First-principles data

r2SCAN+rVV10 predicts that Y6Ge2TeSe3 (#12) has a per-atom electron population of the occupied Y(4d) states of 2.0, a per-atom electron population of the occupied Ge(4s) states of 1.3, an occupied Ge 4s band centre relative to EF of -8.38 eV, a per-atom electron population of the occupied Ge(4p) states of 3.3, an occupied Ge 4p band centre relative to EF of -1.93 eV and a per-atom electron population of the occupied Te(5s) states of 1.6.